First-principles data

r²SCAN+rVV10 predicts that the band of the antisymmetric C-H stretch of CH2 bonded to two C (mixed with the antisymmetric C-H stretch of CH2 bonded to C and Si; one mode per cell) at the reacting site after the step O-H* + Si(nPr)Cl3 → O-Si(nPr)Cl2* + HCl on HfO₂(1̄11) (monoclinic, hydroxylated, terminal OH 2.3/nm², bridging OH 2.3/nm²) (1.3 nm² supercell) (remark: not checked against measurements; the product may have lower forms) has an infrared intensity I⊥ (per cell, field perpendicular to the surface plane) of 0.6 km/mol. r2SCAN predicts that an O atom (bonded to 3 In at 2.09 to 2.11 Å) in amorphous In-Zn oxide (In:Zn = 2:1) (defect-free, quenched sample 4) (remark: such values missed their lab check; a learned potential made the glass) has a C_Q (e²qQ/h) of ¹⁷O of 4.46 MHz and a ηQ of 0.40. r²SCAN ΔSCF on r²SCAN+rVV10 geometries gives a surface Zn atom (bonded to 4 O; 1.3 Å below the adsorbate-free surface's top heavy atom) beside intact adsorbed iPrOH on hydroxylated w-ZnO(0001) with a bridging OH coverage of 5.6 nm⁻² (at a coverage of 0.92/nm²) (remark: the slab has an unscreened polarization field; the slab's own field lowers the top's lines by roughly 0.2 eV against the substrate's; at best metastable, as a reacted form is lower; a bond of the surface opens) a Zn 2p3/2 chemical shift referenced to the substrate's own Zn 2p3/2 line of 0.66 eV and a ΔBE_initial(Zn 2p3/2) vs. substrate peak of 0.44 eV. rev-vdW-DF2//r²SCAN+rVV10 gives the etch step *Zn + *SH + HCl(g) + H2O(g) → *Zn-Cl + H2O(g) + H2S(g) (HCl turning SH into H2S, with H2O as the proton's relay) on (110) surface of zinc-blende ZnS with a H₂S coverage of one per top Zn, one third of it dissociated into SH and H (surface unit cell of 1.22 nm²) (remark: not checked against measurements; the reference surface relaxed to a lower form) an E_ads of both molecules together before reaction (negative if bound) of -0.68 eV, a reaction energy ΔE = E(separated products) − E(separated reactants) of -0.35 eV, a ΔE (separated reactants → separated products, best site) of -0.36 eV and a reaction energy from the separated reactants to the adsorbed products, before desorption of -0.30 eV. r2SCAN predicts that an unsupported (110) film with a thickness of 0.62 nm, made of cubic Al₂Sc (space group No. 227) (thickness 5 atomic layers, two Al-terminated surfaces, T = 300 K, I ∥ [001]) (remark: not checked against measurements; magnetic here, unlike the bulk, perhaps spuriously; functionals differ widely on its moments) has a ballistic conductance per unit width of 5.09 G₀/nm, a specific ballistic conductance Gb/A of 0.632 ×10¹⁵ S/m², a ballistic conductance per unit area relative to bulk of 1.18, a σ/σ_bulk (same constant τ) of 1.04 and a percentage of ballistic conductance carried by majority-spin electrons of 41 %. r2SCAN gives an In atom (bonded to 5 O and 1 H; to 6 O without the defect; 1.96 Å from the defect) at interstitial H (charge -1; as H on metal; nearest metals In at 1.8 Å, In at 2.0 Å, Ga at 2.8 Å, Ga at 2.8 Å and In at 3.2 Å) in amorphous In-Ga oxide (In:Ga = 1:5) (remark: not checked against measurements; a learned potential made the glass; usually not the lowest form at this charge; includes a lasting rearrangement of the glass; without the cell's charged background, about 0.2 eV higher per unit of positive charge; with the core hole its sign may differ) an initial-state contribution to the In 1s binding energy shift from the average over In atoms in the defect-free film of 0.06 eV and a defect-induced initial-state shift in the In 1s binding energy of the same atom of 0.00 eV. ωB97M-V/C-PCM//B3LYP-D4 gives Si–Ge bond oxidation in SiH₃-GeH₃ (SiGe model cluster) by aqueous ClO⁻ (concerted oxidation with 3 additional explicit waters, etchant concentration 1 mol L⁻¹) (remark: this method missed its lab check; the change with temperature is unreliable; only the oxidant's O transfer was searched, and its Cl transfer may be much faster; ωB97M-V's barriers for Ge and SiGe are far above those from measured etch rates) a log10 k (Eyring, per bond, k in s⁻¹, 80 °C, 1 M etchant) of 2.7. DD-PBE0 predicts that interstitial H in amorphous In-W-Zn oxide (In:W:Zn = 3:1:2) (18 sampled sites that can trap electrons, Fermi level at the conduction band minimum) (remark: a learned potential made the glass; not checked against measurements; single trapped electrons weren't searched, and may be lower in hybrids) has a site fraction with stable q = -1 of 89 % and a site fraction with stable q = +1 of 11 %. ωB97M-V/SMD//B3LYP-D4 with 12 explicit outer waters gives the [TiO(C₂H₆O₂)(H₂O)₃]2+ cation in aqueous media (octahedral, singlet, ligand bound by 2 alcohol OH, protonated at coordinated alcohol O ×2; ligand, in any protonation state: ethylene glycol) a net intrinsic atomic orbital charge of the outer-sphere water molecules of 0.73 e. harmonic transition-state theory on RPBE//rev-vdW-DF2 gives cyclo[CH(CH₃)CH₂N(CH₃)₂SiHO]* → SiHOCH(CH₂N(CH₃)₂)(CH₃)* over the (111)-oriented Ni surface (remark: only an estimate, as no saddle converged) a base-10 logarithm of the forward reaction rate constant in s⁻¹ at 200 °C of 6.0, a base-10 logarithm of the forward reaction rate constant in s⁻¹ at 300 °C of 7.2, a base-10 logarithm of the forward reaction rate constant in s⁻¹ at 400 °C of 8.0 and a log10 of the reverse rate constant in s⁻¹ at 300 °C of 13.1. r2SCAN gives a vacant N site near the interface of Si₃N₄ on both polar faces of Al₀.₂₅Ga₀.₇₅N (3.9 Å into the Al0.25Ga0.75N from interface 1, the metal face, (0001), of Al0.25Ga0.75N against Si3N4, total charge +1, reaction: the N vacancy + H2 → 2 H on its cations) (remark: one path at one site in one model; only H's modes are counted; not checked against measurements) a vibrational zero-point term in the forward activation barrier for ¹H of -0.088 eV, a zero-point energy contribution to the forward reaction barrier for deuterium of -0.062 eV, a zero-point correction to the reverse barrier with hydrogen of -0.008 eV, a zero-point contribution to the barrier of the back reaction with deuterium of -0.006 eV, a reaction ZPE change, products minus reactants, with ¹H of -0.080 eV and a ZPE correction to the reaction energy (D) of -0.056 eV. r2SCAN gives an O atom (bonded to 2 In, 1 Ga and 1 Zn; 2.91 Å from the defect) at interstitial H (charge +1; as a hydroxyl; nearest metals Zn at 2.5 Å, In at 2.6 Å, In at 2.7 Å, Zn at 2.9 Å and In at 3.1 Å) in amorphous In-Ga-Zn oxide (In:Ga:Zn = 2:1:2) (remark: such values missed their lab check; a learned potential made the glass) a C_Q (e²qQ/h) of ¹⁷O of -2.78 MHz and a ηQ of 0.88. r²SCAN on r²SCAN+rVV10 geometries predicts that an O atom (in C5MoO5; bonded to C; one of 5 alike) of reacted Mo(CO)6 (split into C5MoO5 (on Cu) and CO (on Cu)) on adsorbate-free Cu(100) (at a coverage of 0.99/nm²) (remark: other products may be lower) has a net Bader charge of the oxygen atom in the ground state of -1.15 e, a q_Bader(O) with the core hole (hole charge included) of -0.74 e, a Bader electrons gained by the adsorbate upon core-hole creation (overestimates the charge transfer) of 0.82 and a spread of the O 1s initial-state shifts across like atoms (highest minus lowest) of 0.15 eV. r²SCAN+rVV10 gives a single Cr adatom on monolayer MoSe₂ a shortest adatom–Se bond length at the global-minimum site of 2.57 angstrom, an elevation above the unadsorbed surface's outermost atom at the energetically lowest site of 1.71 angstrom, a Bader charge in the most favourable adsorption site of 0.59 e and an unsigned Hirshfeld spin moment of the adatom in its ground-state adsorption site of 4.79 μ_B. r²SCAN+rVV10//rev-vdW-DF2 gives the reaction Pt(acac)2(g) + 2 BH3(g) → Pt(s) + 2 BH2OC(CH3)(CHC(CH3)(O))(g) + H2(g) (acac: acetylacetonate) (remark: this method missed its lab check, putting depositions too far uphill) a ZPE-uncorrected reaction energy (electronic energies only) of -5.23 eV, a Gibbs reaction energy at 200 °C, all gases at 1 bar each of -5.08 eV, a Gibbs reaction energy at 300 °C, all gases at 1 bar each of -5.06 eV and a Gibbs reaction energy at 400 °C, all gases at 1 bar each of -5.04 eV. r2SCAN predicts that a Ge dangling bond (backed by three O) with B in place of the Ge near the interface of GeO2 on Ge(001) (at a depth of 3.6 Å in amorphous GeO₂ from interface 2) (remark: one site in one model; shallow levels aren't counted) has a q for all EF within the Ge band gap of 0.00 e.